Simulation summary

With vdW-DF-cx, we obtain for Au3Cu3In2Sn (P3m1) (on the lattice of Au3Ag3In2Sn) a DOS near EF (about ±0.2 eV) of 0.444 states/eV per atom.